DFT results

| compound | space group | theory | volume [Å³ per atom] |
|---|---|---|---|
| Ba1 Ca2 Cu1 O8 Si2 | No. 164 | r2SCAN | 12.4 |
| K1 O6 Ru2 Sc1 | No. 123 | r2SCAN+rVV10 | 11.4 |